{"compound": "Be₃GePN₅", "space_group": "P1, no. 1", "method": "r2SCAN", "magnetic moment per atom [Bohr magnetons per atom]": 0.0}
{"compound": "Ba₅Hg₃", "space_group": "P6₃/mcm, no. 193", "method": "r2SCAN", "magnetic moment per atom [Bohr magnetons per atom]": 0.1}
{"compound": "AlNb₄V₃O₁₆", "space_group": "Pmm2, no. 25", "method": "r²SCAN+U", "magnetic moment per atom [Bohr magnetons per atom]": 0.0}
{"compound": "Mo₄TcSiB₂", "space_group": "Fmm2, no. 42", "method": "r2SCAN", "magnetic moment per atom [Bohr magnetons per atom]": 0.0}
{"compound": "Ca₃Fe₅GaAs₆", "space_group": "P1, no. 1", "method": "r2SCAN", "magnetic moment per atom [Bohr magnetons per atom]": 0.0}
{"compound": "CoIrAl₆", "space_group": "P-6m2, no. 187", "method": "r2SCAN", "magnetic moment per atom [Bohr magnetons per atom]": 0.0}
{"compound": "PdAu₂Be₃", "space_group": "P4mm, no. 99", "method": "r2SCAN", "magnetic moment per atom [Bohr magnetons per atom]": 0.0}
{"compound": "CsCdInSb₂", "space_group": "P3m1, no. 156", "method": "r²SCAN+rVV10", "magnetic moment per atom [Bohr magnetons per atom]": 0.0}
{"compound": "calcium silicon nitride", "space_group": "I-42d, no. 122", "method": "r2SCAN", "magnetic moment per atom [Bohr magnetons per atom]": 0.0}
{"compound": "Ag2IBr", "space_group": "I-42d", "method": "r²SCAN+rVV10", "magnetic moment per atom [Bohr magnetons per atom]": 0.0}
{"compound": "ordered Mg₀.₈Hg₀.₂S", "space_group": "R3m, no. 160", "method": "HSE06", "magnetic moment per atom [Bohr magnetons per atom]": 0.0}
{"compound": "Cu3HgZn2GaSiTe8", "space_group": "P-4", "method": "HSE06", "magnetic moment per atom [Bohr magnetons per atom]": 0.0}